Calculated properties

Crystal; Symmetry; System; Functional; Remark; Result
Sr2InO3F; P4/nmm; on the lattice of Ba2InO3F; HSE06; without LO-TO splitting; highest Γ-point phonon frequency 570 cm⁻¹
CaHfO3; R-3; -; MS-PBEl; -; atomic volume 13.8 Å³/atom